Calculations on a dilute Si impurity in Ti3B4 in No. 71 with r²SCAN (remark: it replaces B; with a chemical potential of -1.59 eV for the replaced atom) yield a heat of solution ΔH_sol from the pure element of -0.32 eV.

Calculations on a dilute Ag solute in Nb in Im-3m with r²SCAN (remark: it replaces Nb) yield a heat of solution ΔH_sol from the pure element of 0.54 eV, an enthalpy of solution at saturation of 0.54 eV, a relaxation volume ΔV_rel of -1.4 Å³ per solute atom and a vacancy–solute binding energy at the most strongly binding neighbor site of 0.30 eV.

With r²SCAN, we obtain for a dilute P impurity in Zr2Si (dizirconium silicide) in No. 140 (remark: it replaces Si; with a chemical potential of -2.48 eV for the replaced atom) a heat of solution ΔH_sol from the pure element of -3.64 eV.

With r²SCAN, we obtain for a dilute Y impurity in isoferroplatinum (FePt3) (remark: it replaces Fe; with a chemical potential of -0.96 eV for the replaced atom) a heat of solution ΔH_sol from the pure element of -3.30 eV.